formula; space group; system; method; remark; specific surface energy [J m⁻²]
TaNbN2 (10-10); P-62m; 10.3 Å thick film; HSE12; doubtful: it includes the strain energy of another functional's geometry; 3.62